Relaxed structures from a DFT study of an O vacancy near the interface of HfO2 on Si(001)

They can include metastable forms and reference structures, such as a clean host or a free molecule. Learned potentials proposed many of the starting structures, and made any amorphous part.

A reaction's end (H6Hf39O89Si104), relaxed in r2SCAN:
238
Lattice="10.8885 0 0 0 10.8885 0 -0.3885 -0.5417 31.6355" pbc="T T T"
O 1.385 9.413 0.14
O 1.133 4.208 0.263
Si 2.405 3.148 0.373
Si 7.67 8.396 0.405
Si 0.206 10.539 0.392
Si 5.368 10.689 0.454
Si 10.829 5.255 0.643
Si 7.456 3.235 0.714
Si 5.848 5.059 0.736
Si 2.409 8.255 0.689
Si 1.289 1.395 1.644
Si 9.357 9.529 1.683
Si 6.549 1.373 1.812
Si 3.963 4.13 1.844
Si 9.296 4.072 1.934
Si 6.734 6.835 1.945
Si 3.936 9.515 1.911
Si 1.13 6.795 1.954
Si 8.028 0.023 3.093
Si 10.747 2.645 3.12
Si 2.555 0.063 3.165
Si 5.213 2.702 3.235
Si 2.595 5.467 3.224
Si 10.636 8.198 3.201
Si 8.067 5.501 3.33
Si 5.3 8.154 3.253
Si 9.372 1.344 4.522
Si 1.207 4.054 4.51
Si 1.167 9.565 4.515
Si 6.685 9.561 4.526
Si 3.89 1.36 4.607
Si 6.622 4.086 4.564
Si 3.911 6.82 4.608
Si 9.404 6.845 4.663
Si 5.302 0 5.908
Si 10.704 -0.001 5.916
Si 2.535 2.73 5.938
Si 8.011 2.716 5.892
Si 5.268 5.439 5.946
Si 10.779 5.432 5.923
Si 2.527 8.197 5.906
Si 7.998 8.205 5.945
Si 1.172 1.364 7.278
Si 6.652 1.361 7.284
Si 3.906 4.081 7.312
Si 9.377 4.081 7.252
Si 1.217 6.805 7.304
Si 6.638 6.823 7.278
Si 3.92 9.532 7.258
Si 9.361 9.538 7.314
Si 2.557 0.004 8.607
Si 10.716 2.73 8.637
Si 8.02 5.454 8.601
Si 5.26 8.163 8.633
Si 7.995 0.002 8.674
Si 5.283 2.713 8.654
Si 2.564 5.447 8.685
Si 10.719 8.157 8.657
Si 3.892 1.344 10.001
Si 9.37 1.378 10.009
Si 1.183 4.07 10.03
Si 6.666 4.109 9.969
Si 3.943 6.804 10.034
Si 9.358 6.78 10.016
Si 1.221 9.528 9.982
Si 6.605 9.514 10.015
Si -0.126 0.015 11.332
Si 8.021 2.773 11.341
Si 5.227 -0.016 11.376
Si 2.546 2.698 11.388
Si 5.311 5.421 11.373
Si 10.722 5.432 11.401
Si 7.947 8.109 11.355
Si 2.566 8.174 11.362
Si 6.583 1.448 12.621
Si 9.358 9.515 12.58
Si 3.941 4.053 12.72
Si 1.244 6.79 12.722
Si 1.198 1.344 12.791
Si 9.368 4.079 12.792
Si 6.627 6.748 12.805
Si 3.884 9.505 12.789
Si 7.989 0.063 13.803
Si 10.688 8.165 13.955
Si 5.27 2.711 14.131
Si 2.649 5.431 14.094
Si 5.218 8.099 14.141
Si 2.542 -0.014 14.193
Si -0.124 2.742 14.168
Si 7.997 5.386 14.204
Si 6.684 9.609 15.145
Si 9.241 1.334 15.3
Si 9.471 6.779 15.41
Si 1.119 9.432 15.43
Si 1.316 4.106 15.517
Si 3.964 1.317 15.567
Si 6.597 4.034 15.606
Si 3.923 6.737 15.644
Si 8.107 8.351 16.426
Si 10.32 -0.28 16.555
Si 5.556 -0.005 16.747
Si 0.337 5.876 16.719
Si 1.981 7.631 16.661
Si 7.683 2.303 16.788
Si 2.912 2.973 16.897
Si 5.148 5.211 17.107
O 9.171 9.494 17.196
O 6.638 1.117 17.332
O 6.968 7.656 17.316
O 4.035 4.024 17.587
O 10.576 0.431 18.021
H 8.38 2.848 17.981
O 5.005 9.898 17.958
H 2.154 8.066 18.065
O -0.017 5.415 18.228
O 2.355 2.337 18.302
O 5.745 5.758 18.535
Hf 5.979 7.995 19.032
Hf 9.216 10.226 19.305
O 7.719 8.966 19.399
Hf 0.985 1.388 19.454
O 1.667 10.291 19.527
O 3.909 7.891 19.559
Hf 3.673 9.993 19.688
O 10.558 2.825 19.782
O 8.567 6.133 19.837
O 8.069 0.889 19.893
O 4.307 1.062 19.929
O 5.96 3.005 20.035
Hf 10.105 4.842 19.962
Hf 3.916 3.169 20.165
O 10.114 8.735 20.287
Hf 6.827 4.954 20.441
O 2.464 4.554 20.462
O 5.49 9.73 20.612
O 8.493 3.763 20.66
O 10.477 0.367 20.781
Hf 6.225 0.919 20.768
O 6.518 7.129 20.756
O 4.801 5.065 21.025
O 2.063 1.955 21.069
Hf 3.311 6.616 21.106
Hf 8.392 7.839 21.175
Hf 9.203 1.998 21.386
O 0.34 5.249 21.539
Hf 0.847 9.565 21.463
O 1.499 7.629 21.551
O 2.94 10.049 21.62
O 7.648 9.843 21.878
O 7.306 1.931 22.198
O 4.004 2.901 22.21
Hf 1.671 3.793 22.282
O 4.414 7.646 22.312
O 9.13 6.315 22.409
O 6.885 4.919 22.495
O 5.236 0.469 22.628
O -0.221 2.808 22.565
Hf 3.197 0.845 22.724
Hf 5.713 9.079 22.726
O 10.172 8.703 22.834
O 2.996 5.47 22.89
Hf 0.147 6.735 22.984
Hf 4.978 4.557 23.171
O 1.061 -0.264 23.254
O 7.417 7.926 23.26
O 9.218 0.753 23.417
O 2.054 2.232 23.695
Hf 8.624 9.732 23.723
Hf 7.838 5.975 24.029
Hf 0.212 1.464 24.089
Hf 6.78 1.463 24.11
O 0.856 5.02 24.064
O 1.616 7.73 24.316
O 5.846 3.195 24.382
O 6.679 10.326 24.386
O 3.309 -0.29 24.471
O 5.749 5.935 24.544
O 4.985 8.54 24.743
O 9.925 6.605 24.836
Hf 2.586 6.022 24.935
O 3.614 4.274 24.953
O 8.517 4.37 25.267
Hf 1.66 9.566 25.255
O 5.15 1.249 25.559
O 0.273 2.835 25.564
O 8.846 9.57 25.714
O 0.738 0.382 25.782
O 7.961 1.48 25.797
Hf 10.51 4.763 25.782
O 7.663 7.001 25.858
Hf 4.797 10.213 25.883
Hf 5.69 7.219 26.113
Hf 4.35 2.968 26.16
O 1.412 5.646 26.547
O 3.671 6.783 26.491
Hf 9.426 7.73 26.573
O 0.349 8.684 26.702
O 3.073 9.449 26.767
Hf 7.801 3.234 26.935
O 5.832 3.951 27.021
O 6.237 9.146 27.051
Hf 8.021 -0.19 27.346
O 2.646 2.677 27.339
Hf 0.507 1.773 27.375
O 9.802 3.321 27.412
O 9.92 5.941 27.531
O 9.839 0.451 27.856
O 4.535 0.291 27.953
O 7.138 1.635 28.092
Hf 2.373 6.595 28.134
O 6.127 6.652 28.117
O 8.922 8.843 28.221
O 1.434 0.126 28.464
O 3.714 5.191 28.674
Hf -0.058 9.658 28.695
O 7.817 4.284 28.756
Hf 3.15 9.873 28.785
Hf 10.183 4.583 29.045
Hf 5.851 4.827 28.975
O 1.655 8.394 28.975
O 0.638 2.889 29.111
Hf 2.622 3.524 29.231
O 1.26 5.291 29.205
O 4.379 8.374 29.225
Hf 6.374 8.401 29.195
O 6.971 10.347 29.22
Hf 5.669 1.091 29.334
O 4.776 2.912 29.347
H 2.822 1.443 29.402
H 2.669 1.663 30.167
O 7.537 7.368 30.517
O 10.243 10.262 30.502
O 4.411 -0.087 30.666
H 7.358 2.346 30.893
O 5.415 5.127 30.868
O 9.75 5.16 30.885
H 2.681 7.026 31.179
O 6.08 8.989 31.599

A reaction's end (H6Hf39O89Si104), relaxed in r2SCAN:
238
Lattice="10.8885 0 0 0 10.8885 0 -0.3885 -0.5417 31.6355" pbc="T T T"
O 6.716 9.824 0.026
O 1.429 4.286 0.119
O 1.493 9.491 0.122
Si 7.761 8.54 0.376
Si 0.247 10.524 0.383
Si 5.737 0.148 0.627
Si 2.475 3.104 0.626
Si 0.145 5.259 0.591
Si 6.022 4.999 0.74
Si 2.598 8.398 0.66
Si 7.712 3.259 0.814
Si 1.288 1.371 1.72
Si 9.479 9.527 1.748
Si 4.136 9.7 1.849
Si 4.154 4.124 1.91
Si 1.328 6.855 1.887
Si 6.828 6.894 1.867
Si 9.516 4.151 1.993
Si 6.877 1.498 2.103
Si 2.692 0.104 3.187
Si -0.026 2.694 3.224
Si 2.734 5.503 3.221
Si 5.417 8.236 3.207
Si 10.804 8.195 3.206
Si 8.255 0.031 3.253
Si 8.204 5.6 3.303
Si 5.379 2.751 3.372
Si 1.305 9.593 4.532
Si 1.354 4.104 4.554
Si 6.779 4.188 4.61
Si 4.053 6.883 4.594
Si 6.806 9.576 4.567
Si 4.002 1.396 4.664
Si 9.543 1.377 4.651
Si 9.529 6.894 4.685
Si 5.411 0.016 5.944
Si 8.125 2.764 5.942
Si -0.004 5.463 5.95
Si 2.65 8.22 5.923
Si -0.015 0.019 5.99
Si 2.661 2.775 5.992
Si 5.397 5.516 5.974
Si 8.121 8.237 5.986
Si 1.308 1.402 7.341
Si 6.75 1.397 7.314
Si 4.031 4.138 7.338
Si 9.49 4.117 7.3
Si 1.321 6.84 7.326
Si 6.756 6.871 7.33
Si 4.027 9.553 7.295
Si 9.475 9.575 7.354
Si 8.117 5.479 8.645
Si 2.67 0.024 8.657
Si 8.092 0.035 8.704
Si 5.379 2.746 8.685
Si -0.07 2.754 8.681
Si 2.66 5.479 8.712
Si -0.074 8.18 8.691
Si 5.359 8.194 8.679
Si 3.987 1.377 10.04
Si 9.456 1.408 10.045
Si 6.754 4.133 10.007
Si 1.306 9.553 10.017
Si 1.276 4.101 10.066
Si 4.029 6.831 10.069
Si 9.447 6.809 10.053
Si 6.694 9.552 10.054
Si -0.054 0.034 11.365
Si 5.309 0.015 11.415
Si 2.624 2.718 11.425
Si 8.095 2.79 11.378
Si 5.381 5.434 11.408
Si -0.092 5.451 11.436
Si 8.02 8.128 11.388
Si 2.637 8.19 11.396
Si 9.419 9.538 12.611
Si 6.653 1.475 12.667
Si 1.261 1.366 12.821
Si 4.009 4.07 12.765
Si 9.427 4.101 12.824
Si 1.309 6.807 12.758
Si 6.689 6.763 12.837
Si 3.949 9.529 12.811
Si 8.034 0.067 13.842
Si -0.15 8.179 13.978
Si 2.693 5.432 14.134
Si 2.602 0.002 14.217
Si 5.335 2.731 14.183
Si -0.081 2.755 14.192
Si 8.04 5.389 14.245
Si 5.261 8.108 14.159
Si 6.711 9.612 15.177
Si 9.27 1.359 15.323
Si 9.508 6.796 15.428
Si 1.166 9.451 15.444
Si 4.015 1.327 15.598
Si 1.344 4.103 15.553
Si 6.637 4.057 15.684
Si 3.959 6.759 15.664
Si 8.128 8.349 16.451
Si 10.364 -0.253 16.551
Si 0.361 5.884 16.74
Si 2.008 7.643 16.674
Si 5.577 -0.021 16.793
Si 7.71 2.296 16.841
Si 2.937 2.963 16.926
Si 5.14 5.243 17.152
O 9.21 9.506 17.191
O 6.684 1.084 17.358
O 7.007 7.674 17.377
O 4.003 4.078 17.566
O 10.606 0.461 18.02
H 8.435 2.81 18.029
O 5.005 9.873 18.005
H 2.172 8.093 18.073
O -0.04 5.427 18.243
O 2.42 2.253 18.313
O 5.667 5.851 18.594
Hf 5.938 7.962 19.068
Hf 9.252 10.208 19.256
O 7.677 9.013 19.441
Hf 1.01 1.392 19.487
O 1.639 10.267 19.508
O 3.814 7.805 19.596
O 5.941 3.263 19.726
Hf 3.605 9.934 19.708
O 10.578 2.834 19.819
O 8.483 6.161 19.816
O 8.082 0.841 19.887
Hf 10.025 4.835 19.941
O 4.481 0.939 20.069
O 10.123 8.693 20.195
Hf 4.06 3.09 20.276
O 2.489 4.421 20.474
Hf 6.757 4.949 20.499
O 5.383 9.476 20.62
O 8.444 3.757 20.677
O 10.472 0.346 20.769
Hf 6.335 0.44 20.867
O 6.469 7.186 20.921
O 2.165 1.902 21.081
Hf 3.171 6.444 21.065
O 4.767 5.009 21.169
Hf 8.438 7.813 21.153
Hf 9.12 1.974 21.364
O 0.313 5.231 21.473
Hf 0.802 9.514 21.461
O 1.424 7.57 21.576
O 2.857 10.074 21.639
O 7.541 9.823 21.881
O 7.157 1.847 22.112
Hf 1.537 3.697 22.23
O 4.331 2.674 22.298
O 9.035 6.225 22.381
O 4.167 7.467 22.353
O 10.582 2.758 22.544
O 6.831 4.8 22.573
Hf 5.603 8.704 22.632
O 5.319 0.047 22.732
O 9.986 8.591 22.682
Hf 3.333 0.822 22.788
O 2.936 5.214 22.927
Hf 0.065 6.662 22.999
O 9.117 0.733 23.295
Hf 4.954 4.42 23.349
O 0.75 10.382 23.327
O 7.411 7.951 23.353
O 1.968 2.11 23.597
Hf 8.6 9.708 23.683
Hf 0.132 1.364 24.05
O 0.722 4.927 24.006
Hf 7.719 5.972 24.017
Hf 6.681 1.509 24.059
O 1.499 7.563 24.348
O 3.057 10.396 24.343
O 5.591 6.009 24.482
O 5.016 8.574 24.64
O 6.174 3.296 24.714
O 9.805 6.624 24.82
O 6.746 -0.334 24.901
O 4.669 1.367 24.897
Hf 2.533 5.78 24.936
O 3.628 4.055 25.101
O 8.46 4.44 25.167
Hf 1.461 9.431 25.219
O 0.137 2.778 25.48
O 8.105 1.642 25.635
O 8.916 9.491 25.619
Hf 4.64 10.326 25.622
Hf 10.391 4.693 25.738
O 0.605 0.321 25.772
O 7.477 6.9 25.948
Hf 5.519 7.275 26.147
Hf 4.312 2.706 26.498
O 1.265 5.532 26.468
O 3.542 6.682 26.466
Hf 9.267 7.639 26.58
O 2.983 9.282 26.57
Hf 7.485 3.361 26.664
Hf 7.711 -0.06 26.87
O 0.209 8.583 26.871
O 5.592 4.273 26.966
O 6.083 9.199 26.965
O 4.086 0.54 27.339
O 6.298 1.73 27.301
Hf 0.245 1.772 27.303
O 2.311 2.752 27.333
O 9.572 3.296 27.3
O 9.771 5.886 27.494
O 9.545 0.444 27.739
Hf 2.117 6.544 28.052
O 8.611 8.788 28.171
O 5.81 6.905 28.276
O 1.139 0.138 28.382
Hf 2.87 9.953 28.476
O 7.617 4.297 28.627
Hf 10.47 9.763 28.604
O 3.464 5.266 28.814
O 6.964 -0.151 28.866
O 4.435 2.876 28.914
Hf 5.649 4.956 28.879
Hf 9.878 4.49 28.984
O 1.793 8.319 28.969
Hf 5.182 0.914 29.101
O 0.357 2.821 29.115
Hf 2.331 3.54 29.146
O 0.992 5.217 29.071
Hf 6.53 8.724 29.084
O 4.667 9.538 29.298
H 3.259 0.648 29.559
O 7.56 7.556 30.47
O 10.167 10.192 30.52
O 5.418 4.858 30.829
H 2.654 2.192 30.882
O 9.774 5.043 30.904
H 7.65 2.318 31.043
O 5.071 0.7 31.109
H 2.862 7.163 31.151

A reaction's end (H6Hf39O89Si104), relaxed in r2SCAN:
238
Lattice="10.8885 0 0 0 10.8885 0 -0.3885 -0.5417 31.6355" pbc="T T T"
O 1.386 9.415 0.137
O 1.132 4.211 0.261
Si 2.405 3.151 0.371
Si 7.671 8.397 0.403
Si 0.206 10.541 0.389
Si 5.368 10.691 0.452
Si 10.829 5.257 0.641
Si 7.456 3.236 0.71
Si 5.848 5.061 0.734
Si 2.409 8.257 0.687
Si 1.289 1.397 1.642
Si 9.357 9.53 1.68
Si 6.549 1.375 1.809
Si 3.963 4.132 1.842
Si 9.295 4.074 1.931
Si 6.734 6.836 1.943
Si 3.936 9.517 1.909
Si 1.13 6.797 1.952
Si 8.028 0.025 3.09
Si 10.747 2.647 3.118
Si 2.555 0.065 3.162
Si 5.213 2.704 3.232
Si 2.595 5.47 3.222
Si 10.637 8.201 3.199
Si 8.067 5.502 3.328
Si 5.3 8.156 3.251
Si 9.372 1.346 4.519
Si 1.208 4.056 4.507
Si 1.167 9.567 4.512
Si 6.686 9.563 4.524
Si 3.89 1.362 4.605
Si 6.621 4.088 4.561
Si 3.911 6.822 4.606
Si 9.404 6.847 4.661
Si 5.302 0.003 5.906
Si 10.704 0.002 5.913
Si 2.536 2.732 5.936
Si 8.011 2.718 5.89
Si 5.268 5.441 5.944
Si 10.78 5.434 5.92
Si 2.527 8.199 5.904
Si 7.999 8.207 5.943
Si 9.377 4.083 7.25
Si 1.172 1.367 7.275
Si 6.652 1.363 7.282
Si 3.906 4.083 7.309
Si 1.217 6.807 7.302
Si 6.638 6.826 7.275
Si 3.92 9.534 7.256
Si 9.362 9.54 7.312
Si 2.557 0.006 8.605
Si 10.717 2.732 8.635
Si 8.02 5.457 8.599
Si 5.26 8.166 8.631
Si 7.995 0.004 8.671
Si 5.283 2.715 8.652
Si 2.565 5.449 8.683
Si 10.719 8.159 8.655
Si 3.892 1.347 9.999
Si 9.37 1.381 10.007
Si 1.183 4.072 10.027
Si 6.667 4.112 9.967
Si 3.943 6.807 10.032
Si 9.358 6.782 10.013
Si 1.221 9.53 9.979
Si 6.605 9.517 10.013
Si -0.125 0.018 11.33
Si 8.021 2.776 11.339
Si 5.227 -0.013 11.374
Si 2.546 2.701 11.386
Si 5.311 5.423 11.371
Si 10.723 5.434 11.399
Si 7.947 8.112 11.353
Si 2.566 8.177 11.36
Si 6.583 1.45 12.619
Si 9.358 9.517 12.578
Si 3.941 4.056 12.718
Si 1.244 6.793 12.72
Si 1.198 1.346 12.788
Si 9.368 4.082 12.79
Si 6.627 6.751 12.803
Si 3.884 9.507 12.787
Si 7.989 0.066 13.801
Si 10.688 8.167 13.953
Si 5.271 2.714 14.128
Si 2.649 5.433 14.092
Si 5.218 8.102 14.139
Si 2.542 -0.011 14.191
Si -0.124 2.745 14.166
Si 7.997 5.388 14.202
Si 6.684 9.612 15.143
Si 9.241 1.337 15.298
Si 9.471 6.781 15.408
Si 1.119 9.435 15.427
Si 1.316 4.109 15.515
Si 3.964 1.32 15.564
Si 6.597 4.037 15.604
Si 3.924 6.74 15.642
Si 8.107 8.353 16.424
Si 10.32 -0.277 16.553
Si 5.556 -0.002 16.745
Si 0.338 5.879 16.717
Si 1.981 7.635 16.659
Si 7.683 2.306 16.786
Si 2.912 2.975 16.895
Si 5.147 5.213 17.105
O 9.171 9.497 17.194
O 6.638 1.12 17.33
O 6.968 7.659 17.314
O 4.035 4.027 17.585
O 10.576 0.434 18.019
H 8.38 2.85 17.979
O 5.005 9.901 17.956
H 2.156 8.071 18.062
O -0.016 5.418 18.226
O 2.355 2.339 18.299
O 5.745 5.761 18.533
Hf 5.979 7.998 19.029
Hf 9.216 10.229 19.303
O 7.719 8.968 19.397
Hf 0.985 1.391 19.452
O 1.667 10.294 19.525
O 3.908 7.893 19.557
Hf 3.673 9.996 19.686
O 10.558 2.827 19.78
O 8.568 6.136 19.834
O 8.07 0.892 19.891
O 4.307 1.064 19.927
O 5.96 3.008 20.032
Hf 10.106 4.845 19.959
Hf 3.917 3.172 20.162
O 10.114 8.737 20.284
Hf 6.827 4.956 20.438
O 2.464 4.557 20.46
O 5.489 9.733 20.61
O 8.493 3.765 20.658
O 10.477 0.369 20.779
Hf 6.226 0.921 20.766
O 6.519 7.131 20.753
O 4.801 5.067 21.022
O 2.063 1.957 21.067
Hf 3.311 6.618 21.103
Hf 8.392 7.842 21.173
Hf 9.203 2.001 21.383
O 0.34 5.251 21.537
O 1.499 7.632 21.549
Hf 0.847 9.567 21.461
O 2.94 10.051 21.617
O 7.647 9.846 21.876
O 7.306 1.933 22.196
O 4.004 2.904 22.208
Hf 1.671 3.796 22.279
O 4.414 7.649 22.31
O 9.13 6.317 22.407
O 6.886 4.922 22.492
O 5.236 0.471 22.625
O -0.221 2.811 22.563
Hf 3.197 0.848 22.721
Hf 5.713 9.081 22.724
O 10.172 8.705 22.831
O 2.996 5.473 22.888
Hf 0.148 6.737 22.982
Hf 4.978 4.559 23.169
O 1.061 -0.261 23.252
O 7.417 7.928 23.257
O 9.218 0.756 23.415
O 2.055 2.235 23.693
Hf 8.624 9.735 23.721
Hf 7.838 5.977 24.027
Hf 0.212 1.466 24.087
Hf 6.78 1.465 24.107
O 0.856 5.022 24.062
O 1.616 7.733 24.314
O 5.845 3.197 24.379
O 6.679 10.329 24.384
O 3.309 -0.287 24.468
O 5.75 5.937 24.542
O 4.985 8.542 24.741
O 9.925 6.607 24.834
Hf 2.586 6.025 24.933
O 3.614 4.277 24.95
O 8.517 4.372 25.265
Hf 1.66 9.569 25.252
O 5.15 1.251 25.558
O 0.273 2.837 25.562
O 8.847 9.572 25.711
O 0.739 0.385 25.78
O 7.961 1.482 25.795
Hf 10.51 4.766 25.78
O 7.663 7.003 25.855
Hf 4.797 10.215 25.881
Hf 5.69 7.221 26.111
Hf 4.35 2.971 26.157
O 1.412 5.649 26.545
O 3.671 6.786 26.488
Hf 9.426 7.733 26.571
O 0.349 8.687 26.699
O 3.073 9.451 26.764
Hf 7.802 3.236 26.933
O 5.832 3.953 27.019
O 6.237 9.148 27.049
Hf 8.021 -0.188 27.344
O 2.647 2.679 27.337
Hf 0.507 1.775 27.373
O 9.802 3.323 27.41
O 9.921 5.944 27.529
O 9.84 0.453 27.854
O 4.535 0.293 27.951
O 7.139 1.637 28.09
Hf 2.374 6.597 28.132
O 6.127 6.654 28.114
O 8.922 8.845 28.218
O 1.435 0.128 28.463
O 3.715 5.194 28.671
Hf -0.058 9.66 28.693
O 7.817 4.286 28.754
Hf 3.151 9.874 28.782
Hf 10.183 4.586 29.043
Hf 5.852 4.829 28.973
O 1.655 8.396 28.973
O 0.639 2.891 29.108
Hf 2.623 3.526 29.229
O 1.26 5.294 29.203
O 4.378 8.374 29.221
Hf 6.374 8.403 29.193
O 6.971 10.349 29.218
Hf 5.67 1.092 29.332
O 4.778 2.914 29.346
H 2.823 1.445 29.4
H 2.669 1.664 30.165
O 7.537 7.369 30.514
O 10.243 10.264 30.5
O 4.411 -0.087 30.663
H 7.358 2.349 30.89
O 5.415 5.13 30.866
O 9.749 5.163 30.883
H 2.681 7.028 31.177
O 6.079 8.99 31.596

A reaction's end (H6Hf39O89Si104), relaxed in r2SCAN:
238
Lattice="10.8885 0 0 0 10.8885 0 -0.3885 -0.5417 31.6355" pbc="T T T"
O 1.174 9.229 0.175
O 1.033 3.926 0.252
Si 7.46 8.219 0.326
Si 0.034 10.387 0.41
Si 5.247 10.606 0.401
Si 5.595 4.83 0.535
Si 7.313 3.109 0.64
Si 10.822 5.083 0.636
Si 2.103 2.744 0.662
Si 2.287 8.145 0.685
Si 9.176 9.334 1.619
Si 6.438 1.252 1.775
Si 3.807 3.907 1.805
Si 9.162 3.963 1.849
Si 6.482 6.632 1.791
Si 0.979 1.131 1.882
Si 3.803 9.437 1.879
Si 1.075 6.632 1.963
Si 10.516 8.043 3.148
Si 7.897 10.76 3.05
Si 10.511 2.539 3.191
Si 5.102 2.551 3.219
Si 2.5 5.29 3.223
Si 7.891 5.381 3.223
Si 5.152 8.015 3.181
Si 2.435 10.783 3.243
Si 9.185 1.196 4.547
Si 1.069 3.924 4.512
Si 6.501 3.964 4.528
Si 1.031 9.39 4.524
Si 6.551 9.414 4.477
Si 3.779 1.236 4.619
Si 3.804 6.68 4.583
Si 9.248 6.71 4.592
Si 2.424 2.62 5.935
Si 7.863 2.6 5.896
Si 5.176 5.33 5.927
Si 10.64 5.326 5.89
Si 2.414 8.046 5.899
Si 7.89 8.092 5.906
Si 5.197 10.756 5.891
Si 10.592 10.769 5.903
Si 9.264 3.968 7.232
Si 3.812 9.408 7.237
Si 1.069 1.25 7.266
Si 6.527 1.245 7.284
Si 3.804 3.982 7.295
Si 1.093 6.684 7.291
Si 6.545 6.719 7.259
Si 9.252 9.426 7.294
Si 2.472 -0.096 8.591
Si 5.182 2.622 8.646
Si 10.628 2.638 8.619
Si 7.935 5.364 8.586
Si 5.176 8.07 8.617
Si 10.627 8.068 8.644
Si 7.907 -0.09 8.66
Si 2.47 5.353 8.671
Si 3.804 1.256 9.991
Si 9.289 1.294 9.996
Si 1.099 3.981 10.017
Si 6.583 4.025 9.953
Si 3.857 6.72 10.016
Si 9.277 6.695 10.003
Si 1.139 9.442 9.969
Si 6.523 9.43 10.002
Si 10.7 -0.051 11.321
Si 7.959 2.711 11.326
Si 7.884 8.044 11.343
Si 5.167 -0.08 11.364
Si 2.477 2.627 11.377
Si 5.245 5.356 11.357
Si 10.661 5.368 11.388
Si 2.505 8.111 11.35
Si 6.531 1.389 12.61
Si 9.3 9.453 12.57
Si 3.881 3.992 12.703
Si 1.187 6.735 12.709
Si 1.139 1.282 12.783
Si 9.312 4.024 12.78
Si 6.568 6.692 12.791
Si 3.831 9.448 12.779
Si 7.953 0.022 13.795
Si 10.651 8.126 13.949
Si 5.235 2.676 14.114
Si 2.61 5.392 14.075
Si 5.186 8.064 14.134
Si 2.506 -0.054 14.185
Si -0.162 2.703 14.154
Si 7.959 5.354 14.192
Si 6.657 9.576 15.146
Si 9.214 1.298 15.29
Si 9.434 6.751 15.407
Si 1.087 9.401 15.425
Si 3.937 1.29 15.549
Si 1.284 4.075 15.499
Si 6.562 4.013 15.59
Si 3.892 6.703 15.626
Si 8.107 8.35 16.437
Si 10.313 10.601 16.569
Si 5.542 -0.009 16.736
Si 0.316 5.852 16.7
Si 1.959 7.602 16.653
Si 7.668 2.294 16.768
Si 2.903 2.965 16.869
Si 5.134 5.209 17.105
O 9.168 9.491 17.203
O 6.622 1.114 17.315
O 6.969 7.66 17.329
O 4.025 4.013 17.565
H 8.375 2.847 17.949
O 10.589 0.433 18.026
O 5.003 9.912 17.958
H 2.151 8.018 18.061
O -0.018 5.413 18.216
O 2.33 2.329 18.254
O 5.726 5.77 18.526
Hf 5.998 8.046 19.041
Hf 9.232 10.272 19.338
O 7.749 9.001 19.392
Hf 1.012 1.43 19.466
O 1.708 10.34 19.547
O 3.939 7.963 19.574
Hf 3.716 10.071 19.72
O 10.599 2.876 19.792
O 8.105 0.96 19.895
O 4.354 1.137 19.912
O 8.617 6.185 19.858
O 6.01 3.07 20.045
Hf 10.154 4.896 19.986
Hf 3.965 3.243 20.187
O 10.153 8.792 20.317
O 2.526 4.636 20.457
Hf 6.879 5.007 20.455
O 5.55 9.808 20.608
O 8.543 3.816 20.663
O 6.557 7.173 20.749
O 10.514 0.422 20.804
Hf 6.268 1.011 20.784
O 2.116 2.045 21.055
O 4.865 5.13 21.056
Hf 3.384 6.7 21.134
Hf 8.429 7.893 21.184
Hf 9.254 2.058 21.404
O 0.402 5.341 21.549
Hf 0.899 9.649 21.497
O 1.574 7.716 21.564
O 2.983 10.149 21.65
O 7.754 9.911 21.853
O 7.362 2.001 22.218
O 4.069 2.97 22.219
Hf 1.719 3.883 22.278
O 4.478 7.76 22.32
O 9.216 6.406 22.44
O 6.978 4.975 22.503
O 5.275 0.527 22.625
O -0.179 2.901 22.571
Hf 3.248 0.952 22.749
Hf 5.789 9.199 22.721
O 3.072 5.534 22.905
O 10.283 8.801 22.868
Hf 0.241 6.841 23.005
Hf 5.058 4.63 23.193
O 1.119 -0.143 23.29
O 7.5 8.015 23.252
O 9.27 0.857 23.444
O 2.09 2.36 23.686
Hf 8.708 9.81 23.729
Hf 7.946 6.041 24.041
Hf 0.265 1.592 24.132
O 0.946 5.132 24.084
Hf 6.965 1.567 24.178
O 1.712 7.85 24.323
O 6.813 10.46 24.347
O 5.931 3.268 24.382
O 3.364 -0.086 24.533
O 5.852 6.088 24.466
O 5.078 8.75 24.711
Hf 2.693 6.124 24.938
O 10.054 6.755 24.876
O 3.788 4.428 25.042
O 8.708 4.489 25.302
Hf 1.712 9.693 25.266
O 0.342 2.976 25.587
O 5.392 1.37 25.714
O 8.922 9.709 25.733
O 0.848 0.541 25.833
O 8.155 1.635 25.84
Hf -0.225 4.932 25.819
O 7.781 7.138 25.821
Hf 4.815 10.375 25.926
Hf 5.805 7.381 26.011
Hf 4.704 3.186 26.262
O 3.795 7.03 26.378
O 1.563 5.815 26.593
Hf 9.51 7.866 26.604
O 0.406 8.866 26.721
O 6.283 4.373 26.794
O 3.086 9.583 26.791
Hf 8.054 3.361 27.041
O 6.284 9.297 27.049
O 2.783 2.778 27.256
Hf 8.113 -0.047 27.379
Hf 0.713 1.96 27.397
O 10.063 3.546 27.542
O 10.081 6.132 27.608
O 9.944 0.637 27.885
O 4.546 0.355 27.982
O 6.271 6.849 28.006
O 7.244 1.739 28.116
Hf 2.654 6.871 28.107
O 8.989 9.02 28.248
O 3.956 5.328 28.305
O 5.044 3.073 28.44
O 1.538 0.335 28.593
Hf -0.004 9.842 28.702
Hf 6.058 5.022 28.817
Hf 3.145 10.019 28.848
O 7.883 4.318 28.857
O 4.272 8.281 29.037
O 1.663 8.577 29.017
O 1.029 3.109 29.122
Hf 3.038 3.674 29.051
Hf -0.223 4.814 29.083
Hf 6.277 8.534 29.137
O 6.909 -0.413 29.25
Hf 5.653 1.267 29.286
O 1.647 5.539 29.294
H 3.894 2.241 30.185
O 7.246 7.184 30.419
O 10.238 10.321 30.54
O 4.321 -0.215 30.596
O 4.963 4.689 30.603
H 7.228 2.197 30.826
O 9.927 5.165 30.87
H 2.175 1.576 31.043
H 2.6 6.971 31.176
O 5.955 8.901 31.538
